Q: What does HISS give for a slab model of the (0001) surface of Mg2CuAl intermetallic (about 13 Å thick (on the ordered crystal's own axes), with Cd for the outermost Mg)?
A: The electron work function is 3.53 eV.

Task: estimate the HISS result for the (10-11) surface of Nb4Rh [R-3m] (11.4 Å film).
Answer: electron work function 3.60 eV